Calculated properties

one copper atom incorporated on the cobalt sublattice of CoAl at 2.1 Å below the Al/Co-terminated (110) face
functional: BEEF-vdW on rescaled rev-vdW-DF2 geometries
remark: the same calculation in rev-vdW-DF2 missed its lab check on pure metals
E_sub (Cu from Cu(s), Co to FM Co(s)): 0.63 eV
energy change on moving the impurity to this site from an equivalent site 4.1 Å below the surface: -0.40 eV

dissociative attachment process e + SnHBr → Br⁻ + SnH in the gas phase
functional: PBE0-D3(BJ)//ωB97X-D3(BJ)
remark: not checked against measurements
0 K thermochemical limit for the reaction: 0.08 eV

amorphous In-Ga-Zn oxide (In:Ga:Zn = 2:1:2), Ga atom (neighbours O at 1.89, 1.90, 1.93 and 1.96 Å; H at 1.74 Å; nearest metal Zn at 2.78 Å; 1.74 Å from the defect) at interstitial H (charge -1; as H on metal; nearest metals Ga at 1.7 Å, Ga at 1.8 Å, In at 2.7 Å, Zn at 3.0 Å and Ga at 3.3 Å)
functional: r2SCAN meta-GGA
remark: such values missed their lab check; a learned potential made the glass; usually not the lowest form at this charge
quadrupole interaction constant C_Q of the ⁷¹Ga nucleus: 20.5 MHz
quadrupole asymmetry parameter η: 0.57

H abstraction from adsorbed BHOC(CF₃)(CHC(CF₃)(O)), giving BOC(CF₃)(CHC(CF₃)(O))* + H*, on Cu(111)
functional: rev-vdW-DF2
remark: not checked against measurements
Δ_rE for separately adsorbed species: 0.10 eV

cassiterite (SnO₂), C_O defect, charge -1, spin 1/2, about C2v symmetry
functional: DD-PBE0 on HSE06 geometries
total spin population on the C atoms: 0.88 electrons
total spin population on the O atoms: 0.11 electrons
total spin population on the Sn atoms: 0.01 electrons

ScGe (Cmcm), (001) top surface, current in that plane and perpendicular to [100], single crystal with fully diffuse surfaces
functional: r2SCAN + a Boltzmann size-effect model
remark: not checked against measurements; its bulk resistivity comes from a calculation that missed its lab check
film resistivity ρ at t = 5 nm, T = 295 K: 94.9 micro-ohm cm
film resistivity ρ at t = 10 nm, T = 295 K: 62.1 micro-ohm cm
film resistivity ρ at t = 20 nm, T = 295 K: 46.1 micro-ohm cm

isolated Al adatom on Al(111) with 0.25 ML of In substituted into the surface layer
functional: r2SCAN+rVV10
remark: the added element's arrangement is assumed
energy change for site exchange with a surface atom: -0.551 eV

a-InGaZnO₄ (low density, 5.24 g/cc), Ga atom (bonded to 4 O at 1.83 to 1.87 Å), defect-free, quenched sample 7
functional: r2SCAN meta-GGA
remark: such values missed their lab check; a learned potential made the glass
quadrupole interaction constant C_Q of the ⁷¹Ga nucleus: 8.2 MHz
quadrupole asymmetry parameter η: 0.83